Simulation summary

Sc3CuN in Pm-3m, no. 221 | r²SCAN+rVV10 | magnetic moment per atom 0.24 μB per atom
scandium oxyfluoride in I4/mmm, no. 139 | HSE06 | magnetic moment per atom 0.00 μB per atom
Sc3PbN in Pm-3m, no. 221 | PBE | magnetic moment per atom 0.00 μB per atom
Sc2(CN2)3 in C2/m | r²SCAN | magnetic moment per atom 0.00 μB per atom
LiMg2Ni2Sb2 in R3m | r²SCAN | magnetic moment per atom 0.00 μB per atom
LaYIr2H4 in Amm2, no. 38 | r²SCAN | magnetic moment per atom 0.00 μB per atom
Pd2InSe3 in P-3m1, no. 164 | r²SCAN+rVV10 | magnetic moment per atom 0.00 μB per atom
TlPt2S3 in P-3m1, no. 164 | r²SCAN+rVV10 | magnetic moment per atom 0.00 μB per atom